compound  space group  system  functional  remark  result  experimental value
magnesium molybdenum silicide MgMo2Si2  P4/mbm  neutral Mg-on-Mo antisite (MgMo), 30-atom cell, from the pure elements  r2SCAN-L  doubtful: it includes the strain energy of another functional's geometry  defect formation enthalpy ΔHf 1.99 eV  -
indium gallium aluminum antimonide InGa5AlSb7  Cm  neutral Ga-site vacancy (VGa) (site 3 of 5), 28-atom cell, from the pure elements  DFT-PBEsol  doubtful  defect formation enthalpy ΔHf 1.87 eV  -
Ga5As4Sb  I-4  (100) surface, 18.2 Å film  r2SCAN+D3(BJ)-ATM  -  ionization energy 4.80 eV  -
cadmium mercury oxide Cd2HgO3  Imm2  (010) surface, 21.7 Å film  DFT (LDA)  doubtful: the gap is so narrow that the bands may be crossed or inverted  computed minimum direct band gap 0.026 eV  -
Mg-Pd-In compound Mg2Pd4In3  P-3m1  neutral Mg-on-Pd antisite (MgPd) (8-fold site), 36-atom cell  r2SCAN-L  -  near-Fermi-level density of states (DOS, window half-width ≈ 0.4 eV) 0.335 states/eV per atom  -
Sn4GeS4Se6  P3m1  In at the Sn position (InSn) (site 2 of 4), 1 in 12  LAK  doubtful: it includes the strain energy of another functional's geometry  substitution energy E_sub 0.27 eV  -
Ru-Pt-Pd compound RuPt4Pd3  I4/mmm  -  hybrid DFT (HSE06)  -  near-Fermi-level density of states (DOS, window half-width ≈ 0.4 eV) 1.043 states/eV per atom  -
SrAuAs  P63/mmc  (11-20) surface, 4.5 Å film  DFT (r2SCAN)  -  EA 2.90 eV  -
lanthanum fluoride sulfide  P6_3/mmc  neutral S-site vacancy (VS), 24-atom cell  hybrid DFT (HSE06)  -  computed maximum bandgap in the neighbourhood of the Fermi energy 2.687 eV; computed E_LUMO − E_HOMO 0.292 eV; net magnetic moment of the simulation cell (spin only) 0.000 μB; largest on-site spin moment 0.000 μB  undoped LaSF (tetragonal, PbFCl type, P4/nmm): optical gap 3.0 eV (diffuse reflectance)
L12-ordered Au3Cu  -  Cd at the Cu position (CdCu), 1 in 8  DFT (r2SCAN)  -  a 4.032 Å; average bond length at the dopant site (12 nearest neighbors) 2.903 Å; relative change in volume per atom 1.518 %  -
InGaNSb  Pmn21  (100) surface, 7.6 Å film  HISS  -  computed bandgap 1.70 eV  -
VNICl3  P-1  -  rVV10  -  computed minimum direct band gap 0.995 eV  -
Pd2As3N  P21  -  DFT (r2SCAN)  -  mean N NN distance 1.837 Å; mean As NN distance 2.171 Å  -
calcium cobalt phosphide CaCo2P2  I4/mmm  (100) surface, 7.6 Å film  r2SCAN+rVV10  -  computed bandgap 0.00 eV  -
Sc-Mn-Al compound ScMn4Al8  C2/m  Tl at the Al position (TlAl) (12-fold site), 1 in 16  DFT (r2SCAN)  -  substitution energy E_sub 2.44 eV  -
CaTiP2O8  C2/m  Si at the P position (SiP), 1 in 6  DFT (r2SCAN)  -  net magnetic moment of the simulation cell (spin only) 1 μB; largest on-site spin moment 0.592 μB  -
Ca-Pd-Zn compound CaPd2Zn2  I4/mmm  neutral interstitial B atom (B_i), 30-atom cell  DFT (r2SCAN)  -  near-Fermi-level density of states (DOS, window half-width ≈ 0.4 eV) 0.348 states/eV per atom  -
EuFe4Al8  I4/mmm  -  mBEEF  -  near-Fermi-level density of states (DOS, window half-width ≈ 0.4 eV) 0.752 states/eV per atom; spin polarization around the Fermi energy 13.70 %; largest on-site spin moment 6.560 μB  -
Sc-Pt-Zn compound ScPtZn  Cmcm  neutral Pt-on-Sc antisite (PtSc), 36-atom cell, from the pure elements  PET-OMAD-S (machine-learned potential)  -  defect formation enthalpy ΔHf 1.89 eV  -
Zr3RuFe2  P4/mmm  (101) surface, 9.0 Å film  hybrid DFT (HSE06)  doubtful  work function Φ 3.68 eV  -
IrRhAl6  C2/m  -  PET-MAD-S 1.6 (machine-learned potential)  -  V/N 15.3 A^3/atom  -
gold tin antimonide Au2Sn2Sb  Cmc2_1  Si at the Sn position (SiSn) (next to 3 Au and 1 Sb), 1 in 12  DFT (r2SCAN)  -  substitution energy E_sub 0.45 eV  -
Heusler TiCo2Sn (110) surface  Fm-3m  8.5 Å film  SevenNet-l3i5 (machine-learned potential)  -  surface energy σ 1.30 J m-2  -
Ti2As  I4/mmm  (001) surface, 21.1 Å film  r2SCAN+rVV10  -  work function Φ 3.21 eV  -